Hf2Ta2CN3 (P4mm)
functional: PET-OMat-S (machine-learned potential)
shear modulus (Hill average): 132.2 GPa
Young's modulus (Hill average): 341.4 GPa
elastic constant C11: 462.2 GPa
elastic constant C12: 271.3 GPa
elastic constant C13: 120.2 GPa
elastic constant C33: 512.1 GPa

ordered MgSe0.5Te0.5 (P4/mmm)
functional: PBEsol
shear modulus (Hill average): 37.11 GPa
Young's modulus (Hill average): 91.18 GPa
elastic constant C11: 105.4 GPa
elastic constant C12: 33.55 GPa
elastic constant C13: 28.47 GPa

IrAl7 intermetallic (Cmmm)
functional: PET-MAD-S 1.6 (machine-learned potential)
shear modulus (Hill average): 52.45 GPa
Young's modulus (Hill average): 136.8 GPa
Poisson's ratio (Hill average): 0.304
longitudinal speed of sound in a polycrystal: 5.915 km/s
transverse speed of sound in a polycrystal: 3.139 km/s
elastic Debye temperature: 424.8 K

ZnAg2SiTe4 (I-42m)
functional: PET-OMat-S+D3(BJ) (machine-learned potential)
shear modulus (Hill average): 15.30 GPa
Young's modulus (Hill average): 41.54 GPa
elastic constant C11: 59.18 GPa
elastic constant C12: 40.15 GPa
elastic constant C13: 43.70 GPa
elastic constant C33: 66.18 GPa

cesium rubidium gold antimonide CsRb2Au3Sb2 (R-3m)
functional: PET-OMAD-S+D3(BJ) (machine-learned potential)
shear modulus (Hill average): 11.01 GPa
Young's modulus (Hill average): 29.08 GPa
elastic constant C11: 38.77 GPa
elastic constant C12: 19.48 GPa
elastic constant C13: 18.89 GPa
elastic constant C33: 52.12 GPa

KRbH2F4 (I422)
functional: PET-MAD-S 1.6 (machine-learned potential)
shear modulus (Hill average): 12.37 GPa
Young's modulus (Hill average): 32.72 GPa
elastic constant C11: 46.77 GPa
elastic constant C12: 27.38 GPa
elastic constant C13: 21.05 GPa
elastic constant C33: 45.75 GPa

CaMg2Se3 (Immm)
functional: PET-MAD-S 1.6 (machine-learned potential)
shear modulus (Hill average): 38.50 GPa
Young's modulus (Hill average): 95.09 GPa
highest zone-centre vibration of the computed cell: 247.4 cm⁻¹
Poisson's ratio (Hill average): 0.235
longitudinal speed of sound in a polycrystal: 5.262 km/s
transverse speed of sound in a polycrystal: 3.098 km/s

potassium lead antimonide KPbSb (P63mc)
functional: LDA
shear modulus (Hill average): 13.82 GPa
Young's modulus (Hill average): 34.72 GPa
elastic constant C11: 47.26 GPa
elastic constant C12: 17.44 GPa
elastic constant C13: 15.56 GPa

ordered NiGa0.5Al0.5 (Fm-3m)
functional: PET-OMAD-S (machine-learned potential)
shear modulus (Hill average): 42.80 GPa
Young's modulus (Hill average): 117.6 GPa
elastic constant C11: 168.2 GPa
elastic constant C12: 149.2 GPa
elastic constant C44: 101.6 GPa
Poisson's ratio (Hill average): 0.374

potassium rubidium scandium chloride KRb2ScCl6 (R-3)
functional: PET-OMat-S (machine-learned potential)
shear modulus (Hill average): 2.87 GPa
Young's modulus (Hill average): 8.09 GPa
elastic constant C11: 25.51 GPa
elastic constant C12: 13.63 GPa
elastic constant C13: 9.48 GPa
elastic constant C33: 21.67 GPa

Rb2SF4Br2 (I4/mmm)
functional: PBEsol
shear modulus (Hill average): 4.58 GPa
Young's modulus (Hill average): 12.45 GPa
elastic constant C11: 28.42 GPa
elastic constant C12: 9.29 GPa
elastic constant C13: 10.94 GPa

Mn2FeSn3 intermetallic (Cmmm)
functional: SevenNet-0 (machine-learned potential)
shear modulus (Hill average): 38.99 GPa
Young's modulus (Hill average): 102.1 GPa
Poisson's ratio (Hill average): 0.310
longitudinal speed of sound in a polycrystal: 4.286 km/s
transverse speed of sound in a polycrystal: 2.250 km/s
elastic Debye temperature: 282.0 K

H4PbNCl3 (R3)
functional: PET-MAD-S 1.6 (machine-learned potential)
shear modulus (Hill average): 6.02 GPa
Young's modulus (Hill average): 16.76 GPa
elastic constant C11: 32.29 GPa
elastic constant C12: 22.99 GPa
elastic constant C13: 20.57 GPa
elastic constant C33: 39.35 GPa

CoCu8 intermetallic (I4/mmm)
functional: PET-OMat-S (machine-learned potential)
shear modulus (Hill average): 53.00 GPa
Young's modulus (Hill average): 141.9 GPa
elastic constant C11: 235.5 GPa
elastic constant C12: 76.02 GPa
elastic constant C13: 129.2 GPa
elastic constant C33: 183.2 GPa

K3In2GaO6 (C2/m)
functional: PBEsol
shear modulus (Hill average): 53.96 GPa
Young's modulus (Hill average): 137.7 GPa
Poisson's ratio (Hill average): 0.276
longitudinal speed of sound in a polycrystal: 5.786 km/s
transverse speed of sound in a polycrystal: 3.217 km/s

Au6In intermetallic (C2/m)
functional: PET-OMAD-S (machine-learned potential)
shear modulus (Hill average): 19.55 GPa
Young's modulus (Hill average): 56.12 GPa
highest zone-centre vibration of the computed cell: 139.4 cm⁻¹
Poisson's ratio (Hill average): 0.435
longitudinal speed of sound in a polycrystal: 3.104 km/s
transverse speed of sound in a polycrystal: 1.053 km/s

Mg3BN3 (P4/mmm)
functional: PBEsol
shear modulus (Hill average): 51.62 GPa
Young's modulus (Hill average): 135.6 GPa
elastic constant C11: 281.9 GPa
elastic constant C12: 23.31 GPa
elastic constant C13: 51.73 GPa

Cd5Zn3Se4Te4 (R3m)
functional: Stillinger-Weber (force field)
shear modulus (Hill average): 23.05 GPa
Young's modulus (Hill average): 60.08 GPa
elastic constant C11: 83.05 GPa
elastic constant C12: 35.62 GPa
elastic constant C13: 32.97 GPa
elastic constant C33: 88.07 GPa

BaIrAsO6 (P312)
functional: PBEsol
shear modulus (Hill average): 42.34 GPa
Young's modulus (Hill average): 112.1 GPa
elastic constant C11: 219.6 GPa
elastic constant C12: 115.5 GPa
elastic constant C13: 57.25 GPa
elastic constant C33: 124.2 GPa

Sn3SSe5 (R3)
functional: rVV10
shear modulus (Hill average): 17.25 GPa
Young's modulus (Hill average): 44.45 GPa
elastic constant C11: 94.94 GPa
elastic constant C12: 28.71 GPa
elastic constant C13: 20.33 GPa

V2Ir3Mg (P4/mmm)
functional: SevenNet-l3i5 (machine-learned potential)
shear modulus (Hill average): 78.23 GPa
Young's modulus (Hill average): 208.3 GPa
elastic constant C11: 322.5 GPa
elastic constant C12: 130.6 GPa
elastic constant C13: 178.2 GPa
elastic constant C33: 237.9 GPa

KPd2P2 (I4/mmm)
functional: PET-MAD-S 1.6 (machine-learned potential)
shear modulus (Hill average): 19.59 GPa
Young's modulus (Hill average): 48.63 GPa
elastic constant C11: 87.45 GPa
elastic constant C12: 13.60 GPa
elastic constant C13: 15.10 GPa
elastic constant C33: 38.45 GPa

YSc5N6 (P-3m1)
functional: PET-MAD-S 1.6 (machine-learned potential)
shear modulus (Hill average): 156.5 GPa
Young's modulus (Hill average): 366.0 GPa
elastic constant C11: 388.8 GPa
elastic constant C12: 82.54 GPa
elastic constant C13: 77.53 GPa
elastic constant C33: 406.3 GPa

ZrTaPt (P4/nmm)
functional: EAM (force field)
remark: doubtful: it relaxed to a cell whose proportions differ from the given one's by over 8%
shear modulus (Hill average): 41.86 GPa
Young's modulus (Hill average): 115.1 GPa
elastic constant C11: 189.3 GPa
elastic constant C12: 139.9 GPa
elastic constant C13: 138.8 GPa
elastic constant C33: 170.3 GPa

SrCaAg2Zn2Si4 (C222)
functional: MACE-MPA-0 (machine-learned potential)
shear modulus (Hill average): 36.42 GPa
Young's modulus (Hill average): 92.32 GPa
Poisson's ratio (Hill average): 0.267
longitudinal speed of sound in a polycrystal: 4.781 km/s
transverse speed of sound in a polycrystal: 2.694 km/s
elastic Debye temperature: 332.0 K

Sr2TeCl2 (P-3m1)
functional: PET-OMat-S (machine-learned potential)
shear modulus (Hill average): 14.64 GPa
Young's modulus (Hill average): 38.15 GPa
elastic constant C11: 49.98 GPa
elastic constant C12: 24.00 GPa
elastic constant C13: 26.05 GPa
elastic constant C33: 39.80 GPa

TaNb3BC3 (Cm)
functional: PET-OMat-S (machine-learned potential)
shear modulus (Hill average): 115.7 GPa
Young's modulus (Hill average): 303.8 GPa
highest zone-centre vibration of the computed cell: 621.1 cm⁻¹
Poisson's ratio (Hill average): 0.313
longitudinal speed of sound in a polycrystal: 6.712 km/s
transverse speed of sound in a polycrystal: 3.501 km/s

Ga2Al2P3Bi (P3m1)
functional: PET-OMAD-S (machine-learned potential)
shear modulus (Hill average): 29.95 GPa
Young's modulus (Hill average): 78.32 GPa
elastic constant C11: 107.5 GPa
elastic constant C12: 55.44 GPa
elastic constant C13: 37.55 GPa
elastic constant C33: 133.9 GPa

LaZr2Ni intermetallic (P4/mmm)
functional: PET-OMat-S (machine-learned potential)
shear modulus (Hill average): 22.01 GPa
Young's modulus (Hill average): 59.34 GPa
elastic constant C11: 109.8 GPa
elastic constant C12: 40.59 GPa
elastic constant C13: 51.43 GPa
elastic constant C33: 81.22 GPa

RbPBr6 (C2/m)
functional: PET-MAD-S 1.6 (machine-learned potential)
remark: doubtful: it relaxed to a cell whose proportions differ from the given one's by over 8%
shear modulus (Hill average): 3.83 GPa
Young's modulus (Hill average): 10.24 GPa
Poisson's ratio (Hill average): 0.338
longitudinal speed of sound in a polycrystal: 2.081 km/s
transverse speed of sound in a polycrystal: 1.029 km/s
elastic Debye temperature: 105.9 K

CdZrCu4 intermetallic (F-43m)
functional: PET-OMat-S (machine-learned potential)
shear modulus (Hill average): 54.64 GPa
Young's modulus (Hill average): 142.0 GPa
elastic constant C11: 172.2 GPa
elastic constant C12: 90.79 GPa
elastic constant C44: 66.53 GPa
Poisson's ratio (Hill average): 0.299

KAgAcScSe4 (P2/m)
functional: PBEsol
shear modulus (Hill average): 18.88 GPa
Young's modulus (Hill average): 50.08 GPa
highest zone-centre vibration of the computed cell: 233.1 cm⁻¹
Poisson's ratio (Hill average): 0.326
longitudinal speed of sound in a polycrystal: 3.553 km/s
transverse speed of sound in a polycrystal: 1.804 km/s